Calculated properties

In₄AsPSb₂ in #82, -1% [001] uniaxial strain | MACE-MPA-0+D3(BJ) (machine-learned potential) | energy relative to the unstrained cell 0.257 meV/atom | uniaxial stress, positive in tension -0.270 GPa
WMo₂O₈ in #164, (0001) plane strained biaxially by +3%, remaining dimensions unchanged | r2SCAN+rVV10 (remark: doubtful) | energy relative to the unstrained cell 17.50 meV/atom
ordered Ta₃Se₀.₅S₀.₅ in #200 | GGA-PBEsol | density of states within about 0.4 eV of the Fermi level 0.507 states/eV per atom | shear modulus (Hill average) 80.18 GPa | Young's modulus (Hill average) 211.4 GPa | highest zone-centre vibration of the computed cell 256.5 cm⁻¹ | Poisson's ratio (Hill average) 0.318 | longitudinal speed of sound in a polycrystal 4.461 km/s
Ta₂CoAl₃ in #166 | r²SCAN | resistivity times mean free path, ρλ (along c) 12.79 10⁻¹⁶ Ω m²
Bi3O4Cl in P4/mmm, on the lattice of Bi3O4Br | r2SCAN+D4 (remark: without LO-TO splitting) | highest zone-center phonon 504 cm⁻¹
ordered IrGa₀.₂Al₀.₈ in #123 | r²SCAN | density of states within about 0.2 eV of the Fermi level 0.310 states/eV per atom
PdAuSn in I4mm, on the lattice of AgAuSn | HSE | calculated band gap 0.00 eV
In3AlP2As2 in Amm2 | r²SCAN (remark: without LO-TO splitting) | highest zone-center phonon 361 cm⁻¹
SrMgAu₂Si₂ in #164 | GGA-PBEsol | lowest optical phonon at the zone centre (negative if imaginary) 60.13 cm⁻¹
ordered Mg₀.₂₅Zn₀.₇₅O in #215 | rigid-ion Morse (force field) | volume 11.8 Å³ per atom
CaZn3W4O16 in P2 | CAM-B3LYP | calculated band gap 7.73 eV
Rb₂PdOSe in #44 | HSE | calculated smallest direct gap 2.806 eV